Calculated properties

(100)-oriented Sr2AlO4 surface (No. 139), 9.4 Å slab | SG4 | work function: 4.69 eV